DFT results

With DFT (PBEsol), we obtain for B2 CoFe (at 6 GPa) a calculated band gap of 0.00 eV. As measured, CoFe (phase not stated) at ambient pressure has a band gap of 0 eV (metallic, no gap).
Calculations on zinc-blende ZnS (F-43m) (at 1.5 GPa) with GW (G0W0 from PBEsol) yield a calculated band gap of 3.17 eV. When ZnS (β, F-43m) at ambient pressure is measured, the band gap is 3.6 eV (0 K).